First-principles data

Within CAM-B3LYP, substitutional Li on the Ta site in M-type lutetium tantalate (1 of 4 replaced) is found to have a theoretical occupied-unoccupied gap of 5.609 eV, a total magnetic moment per cell of 4 μ_B and a maximum local spin moment of 0.808 μ_B.
Substitutional Pb on the In site (site 5 of 6) in In6PAs2Sb3 [P1] (1 of 12 replaced) was studied in r2SCAN, where its theoretical occupied-unoccupied gap equals 0.000 eV.